crystal & symmetry & case & functional & remark & result \\
\hline
surface-fluorinated monoclinic ZrO$_{2}$($\bar{1}$11) (F coverage: 18.0 atoms/nm²) & - & ligand transfer F* + TiCl4 → Cl* + TiFCl3, which hands Cl to a top Zr atom (originally bonded to 5 F and 3 O; already with 2 Cl in place of as many F), in-plane supercell area: 1.33 nm2 & HSE06-D3(BJ)//r2SCAN+rVV10 & not checked against measurements; other bonds change too; the starting surface has a lower form; the surface is metastable, as it has a lower form & adsorption energy before reaction (negative if bound) -1.33 eV \\
V_Ga near the SiO$_{2}$/GaN interface on the polar faces of GaN & - & in GaN, 5.9 Å from interface 1 (GaN (0001), Ga face, against SiO$_{2}$), 4 N neighbours & HSE06 & one site in one model; this method missed its lab check & isotropic N-14 hyperfine coupling of the atom with the most spin (charge state -1) 19.1 MHz \\
4H-SiC (P63mc) with Se on 1.56% of the C sites (7.6×10²⁰ cm⁻³) & - & periodic array of neutral dopants, site beside 4 Si (hexagonal), at the undoped r2SCAN lattice, site symmetry m, no spin-orbit coupling & TASK on r2SCAN geometries & not checked against measurements; another form is close in energy, and other methods may prefer it; other states lie between the host-like edges & calculated change in the band gap on doping (between the host-like band edges) -0.020 eV \\
(2×1)-reconstructed Si(100) carrying one H on every dimer atom & - & etch step Cl2(g) → Cl (held as an anion, near the surface but with no covalent bond to it) + Cl (on its neighbour Si), with the surface's Si-Si parted (the first reaction of Cl2 near the Si-Si back bond of (*Si)2(*SiH)SiCl), in-plane supercell area: 1.18 nm2 & RPBE//r2SCAN+rVV10 & r2SCAN+rVV10 missed its lab check on barriers; a lower path may exist; a structure isn't fully relaxed; another bond may react more easily & activation barrier (from the adsorbed state) 0.81 eV; transition-state energy (relative to the separated reactants) 0.93 eV; reverse barrier 0.61 eV; overall barrier (largest rise from any state to a later one) 0.93 eV \\
H/diamond(111) (one H on each outermost C) & - & those unreacted C-H bonds that were held in place (15 per cell) around the step C-H* + HfCl4 → C-HfCl3* + HCl, slab model with a cell area of 0.9 nm² & finite-field PBEsol & not checked against measurements; the product may have lower forms; each bond is taken as a local mode & summed infrared intensity of their stretches (after the step, field normal to the surface) 110 km/mol \\
a 2-atom Nb cluster on a free monolayer of MoS2, with one top S in 16 missing & - & lowest form found, unreacted with the surface & HSE06+D3(BJ)//r2SCAN+rVV10 & the same calculation in r2SCAN+rVV10 missed its lab check; rests on an intact structure that is metastable against reacting with the surface; the flat form isn't level & binding energy per atom against free atoms (positive if bound) 5.38 eV \\
N substituting for O near the interface of Al$_{2}$O$_{3}$ on Al$_{0.25}$Ga$_{0.75}$N(0001) & - & Ga-face (0001) Al$_{0.25}$Ga$_{0.75}$N/amorphous Al$_{2}$O$_{3}$ interface 1, 0.7 Å on the a-Al$_{2}$O$_{3}$ side, bonded to 2 Al + 1 Ga & TASK & one site in one model; the glass itself may hold the carrier; the same calculation in HSE06 missed its lab check & transition level above valence band of Al0.25Ga0.75N (+1/0) 0.57 eV \\
rock-salt MgO & - & (Al$_{Mg}$–V$_{Mg}$) defect complex, charge -1, atom: O with 5 Mg at 1.98 to 2.05 Å, 2.2 Å from the defect & HSE06 ΔSCF on r2SCAN geometries & such values missed their lab check & core-level O 1s binding-energy shift (relative to the perfect crystal) -1.13 eV \\
In-Ga-O in the amorphous phase (In:Ga at. ratio 1:5) & - & O atom (bonded to 3 Ga at 1.86 to 1.90 Å), defect-free, melt-quenched sample 6 & LAK on r2SCAN geometries & such values missed their lab check; a learned potential made the glass & quadrupole coupling C_Q of ¹⁷O 4.67 MHz \\
O at a regular As–As bond near the interface of Al$_{2}$O$_{3}$ on In$_{0.5}$Ga$_{0.5}$As(001) with an As-terminated surface & - & depth 1.2 Å in the In$_{0.5}$Ga$_{0.5}$As, upper As-terminated (001) face against Al$_{2}$O$_{3}$, interface 1 & HSE06 & one site in one model & net spin moment (charge state 0) 0.00 μB; length of the O atom's shortest bond, to Al (charge state 0) 1.703 Å; intrinsic atomic orbital (IAO) charge of the O atom (charge state 0) -0.88 e \\
Mo$_{3}$Si & Pm$\bar{3}$n, No. 223 & Cl$_{i}$ center, minimum-energy configuration, Cl uptake from Cl$_{2}$ gas & PBEsol on rescaled r2SCAN geometries & not checked against measurements & solution energy (without zero-point energy) 7.16 eV; solution energy (with zero-point energy from r2SCAN) 7.21 eV \\
the gas-phase ion-pair formation e⁻ + Si(OMe)3(dmp) → Si(OMe)3⁻ + dmp⁺ (rearranged) + e⁻ & - & dmp: 3-dimethylaminopropyl & r2SCAN-D4//ωB97X-D3(BJ) & not checked against measurements & thermochemical threshold energy at 0 K 7.56 eV \\
SiIOCH$_{3}$ adsorbed on a Si-terminated ZrSi$_{2}$(021) slab (axes c < a < b) & - & - & r2SCAN+rVV10//rev-vdW-DF2 & the same calculation in rev-vdW-DF2 missed its lab check & formation energy (against CH4(g), H2O(g), SiH4(g), HI(g) and H2(g)) -1.54 eV \\
strontium interstitial in amorphous Si$_{2}$N$_{2}$O & - & for q = +2, averaged over cells with only the lowest-energy site of each counted & r2SCAN & a learned potential made the glass; the guest binds to a flaw of the glass in some cells & Bader charge of Sr 1.66 e; net spin moment 0.0 μB \\
Ti & P6$_{3}$/mmc, No. 194 & migration of the zinc interstitial & r2SCAN & this method missed its lab check & energy of the highest saddle above the substitutional guest 2.74 eV \\
Ce-doped wurtzite ZnO with Ce on 2.08% of cation sites and charge-compensating vacancies on 2.08% of cation sites & - & cell and ions relaxed to zero stress, single Zn$_{46}$CeO$_{48}$ SQS cell & r2SCAN+rVV10 & - & volume per cation site 23.43 Å³; c/a ratio 1.622; mean internal parameter u 0.3761 \\
Al & Fm$\bar{3}$m, No. 225 & lanthanum diffusion via vacancies, substitutional on the Al site, paired with V_Al & RPBE on r2SCAN geometries & the same calculation in r2SCAN missed its lab check on differences between solutes & activation energy of diffusion with equilibrium vacancies 0.57 eV; activation energy of diffusion at a fixed vacancy concentration 0.02 eV \\
(111) surface of TiN with a full NH overlayer where the next nitrogen layer would lie & - & surface N atom (bonded to 3 Ti, and to Si of the adsorbate; 0.2 Å above the adsorbate-free surface's top heavy atom) beside the adsorbed product of the step N-H* + SiCl4 → N-SiCl3* + HCl, surface concentration Γ = 1.08 nm⁻² & r2SCAN ΔSCF on r2SCAN+rVV10 geometries & its lab check passed, but had no case like this; an idealized termination; the product may have lower forms & core-level N 1s binding energy (from the Fermi level, calibrated to one measured line) 396.88 eV; core-level N 1s binding-energy shift (relative to the substrate's own line) -0.34 eV; initial-state part of the N 1s shift (relative to the substrate's own line) -0.84 eV; final-state (screening) part of the N 1s shift (relative to the substrate's own line) 0.50 eV \\
intermediate IM1 of aqueous-phase Si-N bond hydrolysis facilitated by NH$_{3}$ in the Si3N4 model cluster Si(OH)$_{2}$F-NHSiH$_{3}$ & - & 3 further explicit waters, etchant at 1 mol/L, associative path; at this point: adduct & ωB97M-V/SMD//B3LYP-D4 & - & Si-N Wiberg bond order (bond to the leaving group) 0.75; intrinsic atomic orbital charge on the central Si 1.86 e; intrinsic atomic orbital charge on the leaving N -1.19 e \\
interstitial H near the interface of amorphous ZrO2 on amorphous Al2O3 & - & 1.4 Å into the amorphous Al2O3 from interface 2, bonded to 1 O at charge +1, bonded to 1 Zr at charge -1, Fermi level at the VBM of amorphous ZrO2, against H2 molecules & HISS & one site in one model; not checked against measurements & formation energy (charge -1) 5.21 eV \\
bare Ru(0001) & - & band of the torsion of CH3 bonded to three Ru (mixed with the rock of CH3 bonded to three Ru; one mode per cell) at the reacting site after the step SiMe3* → SiMe2* + Me* (earlier: SiMe3(NMe2) dissociates at its bond to NMe2), 1.0 nm² cell & r2SCAN+rVV10 & such values missed their lab check in r2SCAN+rVV10; the product may have lower forms & harmonic wavenumber 482 cm-1; harmonic wavenumber with D in place of H 341 cm-1 \\
Pd solute atom in the Σ9 (114)/[1$\bar{1}$0] symmetric tilt GB of face-centred cubic Cu & - & on the most open Cu site of the GB, 1 solute/1.08 nm² & r2SCAN & this method missed its lab check & segregation energy from a substitutional site in bulk Cu (negative if bound) -0.33 eV \\
reactant complex of the gas-phase reaction MoO2(acac)2 + SiH3NHSiH3 → MoO(N(SiH3)2)(acac)2(OH) & - & singlet; second reactant: a molecular model of an imide bridge; surface modeled: silicon nitride; acac: acetylacetonate & ωB97M-V//ωB97X-D3(BJ) & not checked against measurements & enthalpy at 298 K relative to the separated reactants -35.4 kJ/mol \\
surface-hydroxylated α-Al$_{2}$O$_{3}$(0001) with bridge-bonded OH at an areal density of 15.3 nm⁻² & - & gain peak (mostly the O-H stretch of OH bonded to Hf) in the infrared difference spectrum (after less before, reacting groups only, field normal to the surface, 20 cm-1 line width) of the step O-H* + O-Hf(OH)3* → (O)2Hf(OH)2* + H2O (earlier: HfCl4 binds at O-H and loses Cl as HCl, then H2O replaces the grafted group's Cl with OH, releasing HCl (three times)), slab model with a cell area of 1.4 nm² & r2SCAN+rVV10 & such values missed their lab check in r2SCAN+rVV10; the product may have lower forms & harmonic wavenumber 3853 cm-1 \\
diamond-cubic Ge & - & (V$_{Ge}$–H$_{i}$) defect complex, at the measured lattice, charge 0, spin 1/2, about Cs symmetry, nucleus: Ge with 4 Ge at 2.45 Å, 4.14 Å from the atom with the most spin & DD-PBE0 on HSE06 geometries & probably depends on the cell's size; sensitive to the k-mesh & net spin on the atom (in its Voronoi cell) 0.030 electrons \\
Ga$_{2}$O$_{3}$ in the amorphous phase & - & Ga atom (neighbours O at 1.90, 1.92, 1.95 and 2.07 Å; H at 1.60 Å; nearest metal Ga at 2.95 Å; 1.6 Å from the defect) at interstitial H (charge -1; as H on metal; nearest metals Ga at 1.6 Å, Ga at 2.3 Å, Ga at 3.0 Å, Ga at 3.1 Å and Ga at 3.2 Å) & LAK ΔSCF on r2SCAN geometries & not checked against measurements; a learned potential made the glass; usually not the lowest form at this charge; without the cell's charged background, about 0.2 eV higher per unit of positive charge & core-level Ga 2p binding-energy shift (relative to its element's mean in the defect-free film) -0.52 eV \\
quartz (O$_{2}$Si) & P3$_{2}$21, No. 154 & (Ge$_{Si}$–Zr$_{Si}$) defect complex, total spin moment of 0 μB in the 0 charge state and 1 μB in the -1 charge state & DD-r2SCAN & the same atoms are lower as another defect; the pair isn't bound at some charges; one vibration describes it poorly; the carrier changes its orbital on the way; from an extrapolated curve; such barriers missed their lab check, and real ones can be far lower & Marcus capture barrier (electron capture at charge 0) 0.20 eV; Marcus capture barrier (hole capture at charge -1) 1.79 eV \\
HfO$_{4}$Zr & Cmmm, No. 65 & Pd$_{i}$ center & HSE06 & a lower state may be missing; less sure for a partly filled d or f shell; the host's gap may be too narrow; this method missed its lab check & transition level above valence band (+4/+3) 1.31 eV; transition level below conduction band (+4/+3) 4.05 eV; transition level above valence band (+3/+2) 1.64 eV; transition level below conduction band (+3/+2) 3.72 eV; transition level above valence band (+2/+1) 2.59 eV; transition level below conduction band (+2/+1) 2.76 eV \\
amorphous In-Ga-Zn-O (In:Ga:Zn = 2:3:1) & - & Ga atom (with a share of the trapped electrons; neighbours O at 1.91, 1.93 and 1.98 Å; nearest metal Zn at 2.46 Å; 1.99 Å from the defect) at an O vacancy holding one H (charge -1; as H on metal; the missing O was bonded to 1 In, 2 Ga and 1 Zn; nearest metals Zn at 1.6 Å, Ga at 2.0 Å, Ga at 2.1 Å, In at 2.5 Å and Ga at 2.9 Å) & r2SCAN & such values missed their lab check; a learned potential made the glass; it may ionize in a larger cell; metals trap two of the electrons, and in HSE06 such forms are almost never as stable as charge +1 & quadrupole coupling C_Q of ⁷¹Ga -26.7 MHz; field-gradient asymmetry η 0.39 \\
β-Si$_{3}$N$_{4}$(0001) functionalized with NH$_{2}$ at 6.0/nm² and NH at 6.0/nm² & - & band of the Si-N stretch of NH bonded to Ru and Si (one mode per cell) at the reacting site after the step N-H* + RuCp2 → N-Ru(C5H5)* + CpH, slab model with a cell area of 1.5 nm² & r2SCAN+rVV10 & the product may have lower forms & mean length of the stretching bonds 1.703 Å; Cartesian force constant between the bond's two atoms (along the bond) 21.8 eV/Å²; share of the named motion in the band 61 % \\
transition state in the aqueous cleavage of the Ge-Ge bond of Ge(GeH3)3-GeH3 (a cluster model of germanium) by HF2⁻ with NH4⁺ & - & 3 further explicit waters, etchant at 1 mol/L, its parts already together, direct path with no adduct; at this point: Ge-F forms, Ge-Ge breaks and H transfer & B3LYP-D4/C-PCM & - & Ge-Ge distance (bond to the leaving group) 3.149 Å; magnitude of the imaginary frequency 63 cm-1; Ge-F distance (forming bond) 1.959 Å; angle between the forming bond and the bond to the leaving group 176 degrees \\
AsIn & F$\bar{4}$3m, No. 216 & triaxial tension, σ$_{1}$ = σ$_{2}$ = σ$_{3}$ & HSE06 on r2SCAN geometries & on a coarse k-mesh that may miss the band edges & band gap (at r2SCAN's highest stress) 0.00 eV \\